DFT results

formula & system & method & remark & segregation energy from the film's middle (negative if favorable) [eV per Ce] \\
\hline
freestanding (101)-oriented tetragonal Hf₀.₅Zr₀.₅O₂ (P42/nmc) thin film with a thickness of 6 cation layers & indexed on a 3.6 × 3.6 × 5.2 Å cell, Hf and Zr in alternate planes, bare, doped with 1 Ce for Hf per 45 Å² cell, dopants in the second cation layer & r2SCAN on r2SCAN+rVV10 geometries & the same calculation in r2SCAN+rVV10 missed its lab check & 0.039 \\